ωB97M-V/C-PCM//B3LYP-D4 run on oxidative attack of aqueous HO2⁻ on the Ga–P bond of the Ga(OH)2(H2O)–PH2 cluster model of GaP, 3 additional explicit water molecules, 1 M etchant, stepwise oxidation (remark: this method missed its lab check; includes the metal's uptake of water; the metal may hold too few waters) finished: Gibbs energy of the intermediate relative to the separated reactants (with the bond whole and no new group other than water on the metal after the oxidant has split, 25 °C) = -385.7 kJ/mol, ΔG(TS2, Ga–P cleavage + 2 H transfers) vs. separated reactants at 25 °C = -342.4 kJ/mol